Computed values

Q: What does DFT (r2SCAN) give for ZrVSi [I4/mmm]?
A: The density is 5.73 g/cm³, the energy above competing phases is 13 meV/atom, the cohesive energy is 5.81 eV/atom and the states at Fermi level is 0.42 per eV per atom.

Q: What does r²SCAN+rVV10 give for ScPS4 [C2/m]?
A: The density is 2.50 g/cm³, the energy above competing phases is 14 meV/atom and the cohesive energy is 4.42 eV/atom.

Q: What does DFT-PBE give for Co3Si [Pm-3m]?
A: The density is 8.08 g/cm³, the energy above competing phases is 84 meV/atom, the cohesive energy is 5.15 eV/atom and the states at Fermi level is 1.41 per eV per atom.

Task: estimate the r²SCAN+D4 result for zinc antimonite [Pbcn].
Answer: density 5.79 g/cm³ and energy above competing phases 48 meV/atom

Q: What does DFT-PBEsol give for Hf2NbMo2C4 [C2/m]?
A: The density is 10.43 g/cm³ and the states at Fermi level is 0.39 per eV per atom.

Q: What does DFT (r2SCAN) give for Ba4CeO6 [R-3c]?
A: The density is 6.13 g/cm³, the energy above competing phases is 39 meV/atom and the cohesive energy is 5.68 eV/atom.

Task: estimate the r²SCAN+rVV10 result for Tl2CaF4 [I4/mmm].
Answer: density 6.86 g/cm³ and cohesive energy 4.39 eV/atom

Q: What does DFT (r2SCAN) give for δ-lithium aluminum oxide?
A: The density is 3.53 g/cm³, the energy above competing phases is 31 meV/atom and the cohesive energy is 5.65 eV/atom.
Experiment gives it a density of 3.51 g/cm³ (δ).

Q: What does DFT (r2SCAN) give for MgH2F4 [Fdd2]?
A: The density is 2.49 g/cm³, the energy above competing phases is 18 meV/atom and the cohesive energy is 3.98 eV/atom.

Task: estimate the DFT (r2SCAN) result for BaTiSi3O9 [P-6c2].
Answer: density 3.66 g/cm³, energy above competing phases -21 meV/atom and cohesive energy 6.51 eV/atom
When it is measured, the density is 3.6 g/cm³ (benitoite, from specific gravity).

Q: What does r²SCAN+rVV10 give for BiCuO2 [P21/m]?
A: The density is 8.03 g/cm³, the energy above competing phases is 62 meV/atom and the cohesive energy is 4.07 eV/atom.

Q: What does DFT (r2SCAN) give for CuScSe2 [C2/m]?
A: The density is 5.33 g/cm³, the energy above competing phases is -3 meV/atom and the cohesive energy is 4.54 eV/atom.
Measurements on CuScSe2 (trigonal, P-3) find a density of 5.39 g/cm³ (X-ray).

Q: What does DFT (r2SCAN) give for TbOs2Si2 [I4/mmm]?
A: The density is 11.85 g/cm³, the energy above competing phases is -118 meV/atom and the states at Fermi level is 0.50 per eV per atom.

Q: What does DFT (r2SCAN) give for cesium hexafluorozirconate [P-3m1]?
A: The density is 4.43 g/cm³, the energy above competing phases is -36 meV/atom and the cohesive energy is 5.06 eV/atom.

Task: estimate the DFT (r2SCAN) result for LiSiBO4 [C2221].
Answer: density 2.75 g/cm³, energy above competing phases 19 meV/atom and cohesive energy 6.15 eV/atom

Task: estimate the r²SCAN+rVV10 result for SnSb2Te4 [R-3m].
Answer: density 6.37 g/cm³, energy above competing phases 0 meV/atom and cohesive energy 2.90 eV/atom
In the lab, it shows a density of 6.493 g/cm³ (trigonal, calculated from lattice parameters).

Q: What does r²SCAN+rVV10 give for strontium chromate [I41/amd]?
A: The density is 3.71 g/cm³, the energy above competing phases is 18 meV/atom and the cohesive energy is 5.42 eV/atom.
In experiments on SrCrO4 (monoclinic, P21/c), the density is 3.895 g/cm³ (288 K).

Task: estimate the r²SCAN+rVV10 result for La2InGe2 [P4/mbm].
Answer: density 6.83 g/cm³, energy above competing phases -43 meV/atom, cohesive energy 4.73 eV/atom and states at Fermi level 0.46 per eV per atom

Task: estimate the r²SCAN+rVV10 result for Li2SnPoO6 [Pnn2].
Answer: density 6.33 g/cm³, energy above competing phases 40 meV/atom and cohesive energy 4.21 eV/atom

Q: What does r²SCAN+rVV10 give for PbInF7 [P21]?
A: The density is 6.20 g/cm³, the energy above competing phases is 33 meV/atom and the cohesive energy is 3.73 eV/atom.

Task: estimate the r²SCAN+rVV10 result for CsZr2Ga2Te2 [I4/mmm].
Answer: density 6.48 g/cm³, energy above competing phases 132 meV/atom, cohesive energy 4.26 eV/atom and states at Fermi level 0.37 per eV per atom

Task: estimate the DFT (r2SCAN) result for Rh3Ga2Ge5 [I4/mmm].
Answer: density 8.26 g/cm³, energy above competing phases 8 meV/atom, cohesive energy 4.54 eV/atom and states at Fermi level 0.21 per eV per atom

Q: What does DFT (r2SCAN) give for Zn2ThGe4O12 [P4/nbm]?
A: The density is 5.97 g/cm³, the energy above competing phases is 34 meV/atom and the cohesive energy is 5.22 eV/atom.

Q: What does r²SCAN+rVV10 give for MgZrSi [P4/nmm]?
A: The density is 4.33 g/cm³, the cohesive energy is 4.72 eV/atom and the states at Fermi level is 0.368 per eV per atom.

Task: estimate the DFT (r2SCAN) result for powellite (calcium molybdate).
Answer: density 4.28 g/cm³, energy above competing phases -184 meV/atom and cohesive energy 5.92 eV/atom
Measurements on it find a density of 4.34 g/cm³ (powellite, average specific gravity of natural samples).

Task: estimate the DFT (r2SCAN) result for BaAlSi [P-6m2].
Answer: density 3.82 g/cm³, energy above competing phases -30 meV/atom, cohesive energy 3.90 eV/atom and states at Fermi level 0.46 per eV per atom

Task: estimate the DFT (r2SCAN) result for Ni2RhZn2 [Cmmm].
Answer: density 9.59 g/cm³, energy above competing phases 54 meV/atom, cohesive energy 3.76 eV/atom and states at Fermi level 0.57 per eV per atom

Q: What does DFT (r2SCAN) give for LaN [Pnma]?
A: The density is 6.79 g/cm³, the energy above competing phases is 12 meV/atom and the cohesive energy is 5.88 eV/atom.
In the lab, LaN (Fm-3m) shows a cohesive energy of 1205 kJ/mol (heats of formation). In the lab, LaN (cubic, Fm-3m) shows a density of 6.73 g/cm³ (298 K).

Q: What does r²SCAN+rVV10 give for Li2BeH4 [Fd-3m]?
A: The density is 0.87 g/cm³, the energy above competing phases is 77 meV/atom and the cohesive energy is 2.64 eV/atom.

Q: What does DFT (r2SCAN) give for ReP2 [Pnnm]?
A: The density is 9.03 g/cm³, the energy above competing phases is 88 meV/atom and the states at Fermi level is 0.39 per eV per atom.
In experiments on ReP2 (cubic), the density is 8.83 g/cm³.

Q: What does optB86b-vdW give for RbLiO [Cmce]?
A: The density is 3.69 g/cm³ and the energy above competing phases is -10 meV/atom.

Q: What does DFT (r2SCAN) give for GdPt7Pb2 [I4/mmm]?
A: The density is 17.28 g/cm³, the energy above competing phases is 80 meV/atom, the cohesive energy is 5.43 eV/atom and the states at Fermi level is 0.60 per eV per atom.